r2SCAN+rVV10 gives monolayer NbOCl2 (NbOI2 type) (-1% equibiaxial strain, uniform 180° polarization switching, no cell relaxation) (remark: not checked against measurements) a ΔE_sw of 5.73 meV per 8-atom cell.

r2SCAN+rVV10 gives an NbOI2-type monolayer of NbOBr2 (at -1% biaxial strain, uniform polarization reversal at fixed lattice) (remark: not checked against measurements) a ΔE_sw of 3.15 meV per 8-atom cell.